m-hafnium oxide; GGA-PBEsol; energy relative to the P42/nmc phase -46.45 meV atom⁻¹